First-principles data

formula & symmetry & method & bulk modulus [GPa] \\
\hline
Ga₂SiS & P3̄m1, #164 & r²SCAN+rVV10 & 43 \\
TlCu(CO3)(OH) & P63/m & r²SCAN+rVV10 & 33 \\
C₆H₇O₂N₃ & P2₁2₁2₁, #19 & r²SCAN+D4 & 18 \\
CaMgSi & Pnma, #62 & r²SCAN & 53 \\
SrV₄O₁₀ & P1̄, #2 & r²SCAN+U & 100 \\
HgAl₂O(BO₃)₂ & R32, #155 & r²SCAN & 118 \\
TaTe₄ & P4/mcc, #124 & r²SCAN+rVV10 & 42 \\
Sc4Ir7Ge6 & Im-3m & r²SCAN & 193 \\
BeIn₂S₄ & I4̄2m, #121 & r²SCAN & 48 \\
(CH6N3)(C3H2O5N5)·H2O & P-1 & r²SCAN+rVV10 & 26 \\
ordered CdTe₀.₂Se₀.₈ & I4̄, #82 & r²SCAN & 49 \\
V₂Mn₃CoGa₂ & R3m, #160 & r²SCAN & 113 \\